Calculated properties

HSE06 predicts that Ba2CaV2Si4O14 [P1] has a computed lowest direct bandgap of 3.42 eV.
HSE06 gives rubidium cerium plutonium selenide (Rb3Ce2PuSe6) [C2/m] a computed lowest direct bandgap of 2.79 eV.
HSE06 gives sodium copper antimonide (Na3Cu3Sb2) [R-3m] a computed lowest direct bandgap of 1.17 eV, a bandgap calculated with spin–orbit coupling (SOC) of 0.69 eV and a computed smallest direct gap including spin–orbit coupling (SOC) of 1.03 eV.
HSE06 gives Cd4Te3S [Pmn2_1] a computed lowest direct bandgap of 1.64 eV, a bandgap calculated with spin–orbit coupling (SOC) of 1.42 eV and a computed smallest direct gap including spin–orbit coupling (SOC) of 1.42 eV.
r2SCAN gives sodium thallium scandium fluoride (NaTl2Sc3F12) [R-3m] a computed lowest direct bandgap of 5.82 eV and a bandgap calculated with spin–orbit coupling (SOC) of 5.56 eV.
HSE06 predicts that copper gold fluoride (CuAu2F8) [P2_1/c] has a computed lowest direct bandgap of 3.82 eV and a bandgap calculated with spin–orbit coupling (SOC) of 3.81 eV.
GW (G₀W₀@r2SCAN) gives indium gallium oxide (In3GaO6) [Cmc2_1] a computed lowest direct bandgap of 2.46 eV, a quasi-particle pole strength at the valence band top of 0.76, a Z factor at the conduction band edge of 0.83, a bandgap calculated with spin–orbit coupling (SOC) of 2.47 eV and a computed smallest direct gap including spin–orbit coupling (SOC) of 2.47 eV.
HSE06 gives RbGdMnO3 [Cmcm] a computed lowest direct bandgap of 3.09 eV.